the second transition state in the aqueous cleavage of the Si-F bond of SiH3-F by water (helped by HF), 3 further explicit waters, etchant at 1 mol/L, associative path; at this point: Si-F breaks and 5 H transfers; ωB97M-V/SMD//B3LYP-D4; Si-F Wiberg bond order (bond to the leaving group): 0.21; intrinsic atomic orbital charge on the central Si: 1.02 e; intrinsic atomic orbital charge on the leaving F: -0.60 e
second transition state in the aqueous cleavage of the Si-F bond of Si(OSiH3)3-F (a cluster model of fluorinated SiO2) by HO2⁻ (keeping its O-O bond), 3 further explicit waters, etchant at 1 mol/L, associative path; at this point: Si-F breaks; ωB97M-V/SMD//B3LYP-D4; Si-F Wiberg bond order (bond to the leaving group): 0.16; intrinsic atomic orbital charge on the central Si: 1.91 e; intrinsic atomic orbital charge on the leaving F: -0.64 e